compound; space group; case; theory; remark; result
ZB GaN containing 33.3% calcium and 16.7% niobium (cation basis); -; stress-free, one quasi-random Ga24Ca16Nb8N48 cell; HSE06 on r2SCAN+rVV10 geometries; not checked against measurements; "valence band offset relative to the wurtzite phase (anion-aligned) 0.00 eV; conduction band edge position relative to the wurtzite conduction band edge, aligned at the anions -0.36 eV"
bare θ-TaN(0001), ending in Ta; -; "Cl atom (in ClMo; bonded to Mo, and to 3 Ta of the surface) of reacted MoO2Cl2 (split into ClMo (on Ta), 2 × O (on Ta) and Cl (on Ta)), coverage 1.12 per nm²"; r2SCAN on r2SCAN+rVV10 geometries; "the surface is metastable, as it has a lower form; other products may be lower"; "ground-state QTAIM charge of Cl -0.71 e; Bader charge on core-ionised Cl, counting the hole's positive charge -0.21 e; adsorbate Bader electron gain in the core-hole state (overstates charge transfer) 0.66"
GaAl3P4; P-43m; manganese incorporated on the aluminum sublattice, an ordered alloy; HSE06; this method missed its lab check; "most positive stable charge state 1 e; minimum stable charge q_min -1 e"
β-Si3N4; P63/m; O on N's site next to interstitial O, on the N site with 3 Si neighbours at a mean 1.73 Å, net spin 1 μB at charge 0 and 0 μB at charge -1; HSE06 + one-dimensional multiphonon theory; "from an extrapolated curve; near or past the s-wave limit, so it only shows fast capture; such values missed their lab check badly, and real capture can be far faster"; "hole trapping cross-section at 300 K, direct multiphonon mechanism, trap charge -1 before capture 2.5e-13 cm²; hole trapping cross-section at 150 K, direct multiphonon mechanism, trap charge -1 before capture 5.5e-13 cm²; hole trapping cross-section at 450 K, direct multiphonon mechanism, trap charge -1 before capture 1.5e-13 cm²; hole capture coefficient Cp at 300 K by direct multiphonon capture, initial charge state -1 2.9e-06 cm³/s; Ea of the hole-capture cross-section σp(T) around 300 K (initial charge state q = -1) -0.03 eV"
gaseous W(PF3)4⁺; -; doublet, cation of: tetrakis(trifluorophosphine)tungsten; ωB97X-D3(BJ); -; ZPVE 1.202 eV
α-cristobalite SiO2(101) with 4.9 single silanols per nm²; -; "band of the O-H stretch of hydrogen-bonded OH bonded to Si (the higher in wavenumber of 2 such; one mode per cell) at the reacting site before the step Ta-O-H* + HfCl4 → Ta-O-HfCl3* + HCl (earlier: TaCl5 binds at O-H and loses Cl as HCl, then H2O replaces the grafted group's Cl with OH, releasing HCl (four times)), 1.6 nm² cell"; r2SCAN+rVV10; not checked against measurements; infrared band strength per cell for out-of-plane polarisation 14 km/mol
gas-phase ligand-exchange reaction SiHCl3 + BBr3 → SiHBrCl2 + BBr2Cl; -; -; transition-state theory with Eckart tunneling on PW6B95-D3(BJ)//ωB97X-D3(BJ); not checked against measurements; "log10 of the high-pressure-limit rate constant (cm³ molecule⁻¹ s⁻¹) at 100 °C -31.5; log10 of the high-pressure-limit rate constant (cm³ molecule⁻¹ s⁻¹) at 200 °C -28.0; log10 of the high-pressure-limit rate constant (cm³ molecule⁻¹ s⁻¹) at 300 °C -25.7; log10 of the high-pressure-limit rate constant (cm³ molecule⁻¹ s⁻¹) at 400 °C -24.1"
uncoated AlN(10-10) substrate; -; ordered monolayer of the sulfonic acid C4H10O3S (R-SO3H → RSO3* + H*, R = butyl, H* on a surface anion); r2SCAN+rVV10 on rev-vdW-DF2 geometries; this kind of calculation missed its lab check; packing density with the lowest energy per molecule among 2.59, 3.24 and 4.32 3.24 molecules/nm²
Ga_Al near the Al2O3/GaN(0001) interface; -; 2.8 Å into the amorphous Al2O3 from interface 1, the Ga face, (0001), of GaN against Al2O3, at a site bonded to 6 O; HSE06; "one site in one model; shallow levels aren't counted"; stable charge state across the GaN band gap 0.00 e
Au; Fm-3m; molybdenum diffusing by the vacancy mechanism, on Au's site, paired with a vacancy of Au; RPBE on r2SCAN geometries; not checked against measurements; "3D migration barrier 1.22 eV; highest saddle-point energy for solute jumps, relative to the most stable solute–vacancy pair 1.22 eV; Eb(solute–vacancy), with Eb > 0 for attraction 0.05 eV"
N vacancy near the interface of Si3N4 on the polar faces of Al0.25Ga0.75N; -; 3.9 Å into the Al0.25Ga0.75N from interface 1, the metal face, (0001), of Al0.25Ga0.75N against Si3N4, total charge +1, reaction: the N vacancy + H2 → 2 H on its cations; r2SCAN + harmonic transition-state theory; "one path at one site in one model; only H's modes are counted; no tunnelling; not checked against measurements"; "H/D KIE for the reverse step at 125 °C 1.1; H/D KIE for the reverse step at 400 °C 1.2"
N replacing O near the interface of an amorphous Al2O3 layer on amorphous InGa3Zn2O8; -; 1.2 Å into the amorphous Al2O3 from interface 1, at a site bonded to 2 Al + 1 Ga; TASK; "one site in one model; not converged with the cell's size; the same calculation in HSE06 missed its lab check"; "effective correlation energy U for defect charge q = +1 0.08 eV; effective correlation energy U for defect charge q = 0 0.37 eV"
HfO2; Pca21; La on Hf's site next to Si on Hf's site, charge 0, spin 1/2, about C1 symmetry, nucleus: O with 3 Hf at 2.06 to 2.12 Å, 2.56 Å from the atom with the most spin; DD-PBE0 on HSE06 geometries; "a lower, rearranged state exists; the electron may be partly the host's own"; "Fermi contact hyperfine coupling a_iso of ¹⁷O -8.08 MHz; electron–nuclear dipolar coupling constant T for ¹⁷O (A∥ = A_iso + 2T) -8.51 MHz; CQ(¹⁷O) 1.62 MHz; net unpaired spin inside the atomic Voronoi polyhedron 0.048 electrons"
monoclinic ZrO2; P21/c; Nb on Zr's site next to Sc on Zr's site, charge -1, spin 1/2, about C1 symmetry, nucleus: Nb with 7 O at 1.96 to 2.31 Å, part of the defect and with the most spin; DD-PBE0 on HSE06 geometries; -; net unpaired spin inside the atomic Voronoi polyhedron 0.758 electrons
the reaction Ir(hfac)(CO)2(g) + 15/2 O3(g) → Ir(s) + 5/2 CF2O(g) + 9/2 CO2(g) + 15/2 O2(g) + HF(g); -; hfac: hexafluoroacetylacetonate; RPBE//rev-vdW-DF2; this method missed its lab check, putting depositions too far uphill; "ΔE_elec of reaction -27.82 eV; Gibbs reaction energy at 200 °C, all gases at 1 bar each -32.75 eV; Gibbs reaction energy at 300 °C, all gases at 1 bar each -33.77 eV; Gibbs reaction energy at 400 °C, all gases at 1 bar each -34.78 eV"
gas-phase protolysis Rh(EtCp)(chd) + HCl → Rh(chd)Cl + EtCpH; -; EtCpH: 1-ethylcyclopentadiene, chd: 1,3-cyclohexadiene; transition-state theory with Eckart tunneling on PW6B95-D3(BJ)//ωB97X-D3(BJ); the same calculation in ωB97M-V missed its lab check on rates; "log10 of the high-pressure-limit rate constant (cm³ molecule⁻¹ s⁻¹) at 100 °C -25.3; log10 of the high-pressure-limit rate constant (cm³ molecule⁻¹ s⁻¹) at 200 °C -22.8; log10 of the high-pressure-limit rate constant (cm³ molecule⁻¹ s⁻¹) at 300 °C -21.2; log10 of the high-pressure-limit rate constant (cm³ molecule⁻¹ s⁻¹) at 400 °C -20.0"
thermal ALD Mo2N from MoCl4 + (CH3)3CNH2 (in that order) on Mo/N-terminated β-Mo2N(001); -; doses: 10 Pa for 2 s then 100 Pa for 10 s, with 5 s purges; a mean-field microkinetic model on RPBE//rev-vdW-DF2 (worse than guessing on published processes); "this model missed its lab check; the model lacks some of a nitride's states, so a lack of growth may be false; no growth of Mo2N; that may be false, as this functional puts deposition too far uphill"; "net growth per cycle of molybdenum at a deposition temperature of 100 °C 0.00 atoms/nm²; net growth per cycle of nitrogen at a deposition temperature of 100 °C 0.00 atoms/nm²; net growth per cycle of molybdenum at a deposition temperature of 200 °C 0.00 atoms/nm²; net growth per cycle of nitrogen at a deposition temperature of 200 °C 0.00 atoms/nm²; net growth per cycle of molybdenum at a deposition temperature of 400 °C -0.021 atoms/nm²; net growth per cycle of nitrogen at a deposition temperature of 400 °C 0.00 atoms/nm²"
Ge(001)-(2×1) with all other surface sites capped by H; -; reaction F* + H* → HF(g) (recombinative desorption) at the two atoms of one dimer (Ge-F and Ge-H), 2.56 nm² cell; r2SCAN+rVV10; -; "d(F–H) at the TS (bond formed) 1.21 angstrom; transition-state interatomic distance of the Ge–H bond broken in the reaction 1.84 angstrom; transition-state interatomic distance of the Ge–F bond broken in the reaction 2.03 angstrom; minimum possible magnitude of the imaginary frequency at the saddle point 1044 cm^-1"
reaction CoCp(CO)2* → CoCp(CO)* + CO* on Si-terminated CoSi2(111) precovered with 5.4 CH3 per nm²; -; 1.49 nm² cell; harmonic transition-state theory on RPBE//rev-vdW-DF2; "the surface itself rearranges; may be too fast, as any rise to the separated fragments isn't counted"; log10 of the probability of reaction per impinging gas molecule at 300 °C, provided the layer does not block it -15.8
the transition state of the gas-phase protolysis AlH(CH3)2 + HN(CH3)2 → AlH(N(CH3)2)(CH3) + CH4; -; singlet path; ωB97X-D3(BJ); -; "magnitude of ν_imag 1498 cm^-1; internuclear distance R(Al–H) of the additional bond between the two reactant fragments 1.79 angstrom; Al–H Mayer BO (additional inter-reactant bond) 0.19; sum of Hirshfeld charges on the atoms of the first reactant -0.03 e"
the first intermediate in the aqueous cleavage of the Si-O bond of Si-OH at a corner of the cube Si8O12, whose other corners bear H (a cluster model of SiO2) by H3PO4; -; "3 further explicit waters, etchant at 1 mol/L, associative path; at this point: adduct"; B3LYP-D4/C-PCM; -; Si–O distance to the leaving group 1.676 angstrom
Langmuir–Hinshelwood step MoOCl4* + H* → MoOCl3* + HCl* on the (321) surface of Mo precovered with 10.8 H per nm²; -; 1.11 nm² cell; harmonic transition-state theory on rev-vdW-DF2; "this method missed its lab check on clean surfaces' barriers; it may split as it lands; close to its periodic image, so may depend on the cell's size; the path's real top is probably higher; only an estimate, as no saddle converged; may be too fast, as any rise to the separated fragments isn't counted; further bonds break past the saddle"; "log10 of the forward rate constant in site⁻¹ s⁻¹ at 200 °C and unit coverages 4.5; log10 of the forward rate constant in site⁻¹ s⁻¹ at 300 °C and unit coverages 6.2; log10 of the forward rate constant in site⁻¹ s⁻¹ at 400 °C and unit coverages 7.5"
4H-SiC; -; silicon-on-carbon antisite next to titanium incorporated on the silicon sublattice, 4H polytype, charge +3, Cs symmetry; RPBE at r2SCAN's lattice; the ground state's spin is unsure; average distance between the defect Si atom and 3 neighboring C atoms 1.857 angstrom
gas-phase dissociative electron attachment e⁻ + ScCp2H → ScCp2⁻ + H; -; -; PBE0-D3(BJ)//ωB97X-D3(BJ); "not checked against measurements; a ground state's spin is unsure"; thermodynamic threshold (T = 0 K) 2.64 eV